[PBE] ordered GeS0.5Se0.25Te0.25 (010) [No. 8], t_film = 7.9 Å: electron affinity = 4.14 eV
[PBE] ordered Sb2S1.5Te1.5, freestanding sheet (remark: doubtful): electron affinity = 5.03 eV
[HSE06@PBE] ordered Si0.5Sn0.5 (11-20) [No. 156], H-terminated 4.2 Å slab: electron affinity = 2.72 eV
[r2SCAN] GaAl2As3 (010) [No. 44], t_film = 12.1 Å: electron affinity = 4.04 eV
[HSE06@PBE] wurtzite magnesium sulfide (10-10) [No. 186], t_film = 13.9 Å: electron affinity = 2.78 eV
[PBEsol] As, sheet, under +2% of biaxial strain in its plane: electron affinity = 4.09 eV
[PBE+D3(BJ)] GaAlO3 [R-3], (11-20) surface, 7.4 Å film: electron affinity = 4.97 eV
[HSE06@PBE] SnSSe [No. 11], freestanding sheet, layer count 2: electron affinity = 5.02 eV
[LDA] wurtzite aluminum phosphide (11-20), t_film = 13.5 Å: electron affinity = 4.25 eV
[LDA] Sb2Se3 (antimony selenide) [No. 62], freestanding sheet, layer count 2: electron affinity = 4.56 eV [expt.: Sb2Se3 (Pnma): electron affinity 4.15 eV]
[LDA] SiS2 (silicon disulfide) [No. 137], freestanding sheet, 1 monolayer: electron affinity = 4.20 eV
[LDA] ordered InSe0.5S0.5 [No. 160], freestanding sheet, 1 monolayer (remark: doubtful): electron affinity = 4.77 eV